Calculated properties

PBEsol predicts that the (110) face of orthorhombic Cu$_3$Ni$_2$Co (space group Pmmm) (d$_{slab}$ = 4.1 Å) (remark: doubtful: it includes the strain energy of another functional's geometry) has a specific surface energy of 2.35 J m-2. PBEsol gives the (110) face of tetragonal MoWSi$_4$ (space group P4/mmm) (d$_{slab}$ = 4.5 Å) a specific surface energy of 2.42 J m-2. PET-MAD-S 1.6 (machine-learned potential) gives the (11-20) face of rhombohedral cadmium tin arsenide (space group R-3m) (d$_{slab}$ = 4.0 Å) a specific surface energy of 0.30 J m-2. MACE-MPA-0 (machine-learned potential) gives the (111) face of L12 PdNi$_3$ (space group Pm-3m) (d$_{slab}$ = 6.3 Å) a specific surface energy of 1.84 J m-2. r2SCAN gives the (11-20) surface of YScAlN3 (space group P3m1) (4.8 Å film) (remark: doubtful: it includes the strain energy of another functional's geometry) a specific surface energy of 2.57 J m-2. Experimentally, Al2O3 (phase not stated) has a mean surface energy of 0.905 J/m² (face). rigid-ion Morse (force field) gives the (001) face of theta-alumina (d$_{slab}$ = 10.9 Å) a specific surface energy of 2.45 J m-2. PBE gives the (11-20) surface of In2AlSbAs2 (space group P3m1) (8.7 Å film) a specific surface energy of 0.37 J m-2. PBEsol predicts that the (010) face of orthorhombic WNb$_2$TaO$_8$ (space group Cmm2) (d$_{slab}$ = 10.5 Å) has a specific surface energy of 1.29 J m-2.